Simulation summary

According to DFT (PBE), the point defect Cu_Ni in fluorite-type NiSi2 (1 in 8) has a ΔE_sub of 1.72 eV. According to DFT (PBE), Cd substituting for Pd in PdAu (space group P4/nmm) (1 in 16) (remark: doubtful) has a ΔE_sub of -1.02 eV.